First-principles data

VAgAu2 (P4/mmm); DFT (r2SCAN); net spin moment: 0.00 μB per atom
Cu₂Zn₃(AsO₄)₄ (#1); DFT (r2SCAN); net spin moment: 0.00 μB per atom